* MoCoNi2 in I4/mmm, no. 139: PET-OMat-S (machine-learned potential) elastic stiffness c44 144.9 GPa, ν_VRH 0.298, polycrystalline longitudinal elastic wave velocity vl 6.177 km/s, transverse wave speed cT in a polycrystalline solid 3.316 km/s, Debye temperature (elastic) 485.5 K